[r²SCAN] AlMg5Ca6 (Immm), (100) surface plane, 8.2 Å thin film: surface formation energy = 0.7 J/m2
[GAM] GaScN2 (R-3m), (10-10) surface plane, 4.5 Å thin film (remark: doubtful: it includes the strain energy of another functional's geometry): surface formation energy = 1.7 J/m2
[r2SCAN+SOC] Pd5Se (C2/m), (100) surface plane, 7.7 Å thin film: surface formation energy = 0.7 J/m2
[HSE12+SOC] RhFeTi4 (P4/mmm), (110) surface plane, 4.2 Å thin film (remark: doubtful: it includes the strain energy of another functional's geometry): surface formation energy = 2.4 J/m2
[PBEsol] In3Au4Pd2 (C2/c), (001) surface plane, 7.6 Å thin film: surface formation energy = 0.9 J/m2
[r²SCAN] Fe3Cr3GeAs2 (P-62m), (10-10) surface plane, 15.3 Å thin film (remark: doubtful): surface formation energy = 1.3 J/m2
[MACE-MPA-0 (machine-learned potential)] Ga5Hf2 (P4/mbm), (100) surface plane, 4.7 Å thin film: surface formation energy = 1.3 J/m2
[LDA] AlGa2Ru3 (Cmmm), (010) surface plane, 19.0 Å thin film (remark: doubtful: it includes the strain energy of another functional's geometry): surface formation energy = 2.2 J/m2
[PET-MAD-S 1.6 (machine-learned potential)] PdCa3Ba (P63/mmc), (10-10) surface plane, 21.1 Å thin film: surface formation energy = 0.4 J/m2
[AM05] TiGeN2O (Cc), (010) surface plane, 9.0 Å thin film (remark: doubtful: it includes the strain energy of another functional's geometry): surface formation energy = 1.4 J/m2
[r²SCAN] Y3Si (Pnma), (010) surface plane, 13.6 Å thin film: surface formation energy = 1.2 J/m2
[GAM] LuKO2 (R-3m), (11-20) surface plane, 6.7 Å thin film (remark: doubtful: it includes the strain energy of another functional's geometry): surface formation energy = 1.1 J/m2
[MS-B86bl] AgCsBr2 (P4/nmm), (100) surface plane, 10.4 Å thin film: surface formation energy = 0.1 J/m2
[HISS] Bi2AsS2 (C2/m), (010) surface plane, 8.1 Å thin film (remark: doubtful: it includes the strain energy of another functional's geometry): surface formation energy = 0.6 J/m2
[r²SCAN] KMnCl3 (P21/m), (010) surface, 7.8 Å film (remark: not the ground state): surface formation energy = 0.1 J/m2
[PBEsol] IrCs2Cl4Br2 (I4/mmm), (101) surface plane, 11.9 Å thin film: surface formation energy = 0.1 J/m2
[PET-OMat-S+D3(BJ) (machine-learned potential)] IrNaS2 (P-3m1), (11-20) surface plane, 7.3 Å thin film: surface formation energy = 1.4 J/m2
[vdW-DF2] Zn3S2Se (Cmc21), (110) surface plane, 7.6 Å thin film (remark: doubtful: it includes the strain energy of another functional's geometry): surface formation energy = 0.4 J/m2
[PBEsol] BiIn2Ti5 (I4/mmm), (100) surface plane, 8.4 Å thin film: surface formation energy = 1.4 J/m2
[PBEsol] RuGeSi (P4/nmm), (001) surface, 10.7 Å film: surface formation energy = 1.2 J/m2
[HSE12] AlTi4SiC2 (P-6m2), (11-20) surface plane, 6.1 Å thin film (remark: doubtful: it includes the strain energy of another functional's geometry): surface formation energy = 2.7 J/m2
[PBEsol] Sc4RhAu2Ag (R-3m), (11-20) surface, 9.4 Å film: surface formation energy = 1.3 J/m2
[HSE06] BiPd3 (Pmma), (100) surface plane, 11.7 Å thin film (remark: doubtful: it includes the strain energy of another functional's geometry): surface formation energy = 0.9 J/m2
[SevenNet-0 (machine-learned potential)] Ga3VNb4 (I4/mcm), (101) surface plane, 8.9 Å thin film: surface formation energy = 2.0 J/m2
[r²SCAN] Al4Mn5Ta (P4/mmm), (110) surface plane, 8.4 Å thin film: surface formation energy = 1.7 J/m2
[LAK] Mg2GeSe4 (I-42m), (101) surface plane, 15.7 Å thin film (remark: doubtful: it includes the strain energy of another functional's geometry): surface formation energy = 0.4 J/m2
[HSE06] Rb2ZrBr6 (Fm-3m), (111) surface, 12.3 Å film: surface formation energy = 0.0 J/m2
[r²SCAN] cobalt ditelluride (CoTe2) (C2/m), (110) surface plane, 10.0 Å thin film: surface formation energy = 0.8 J/m2
[HSE06] AlRh2Mg (P4/mmm), (110) surface plane, 8.5 Å thin film (remark: doubtful: it includes the strain energy of another functional's geometry): surface formation energy = 2.0 J/m2
[r²SCAN] KRbBrI (P4/mmm), (110) surface plane, 10.4 Å thin film: surface formation energy = 0.1 J/m2
[PBEsol] arsenopyrite-type FeAsTe, (001) surface plane, 11.2 Å thin film: surface formation energy = 1.1 J/m2
[HSE06] Zn5PdPt4 (P4/mmm), (101) surface plane, 11.2 Å thin film (remark: doubtful: it includes the strain energy of another functional's geometry): surface formation energy = 1.8 J/m2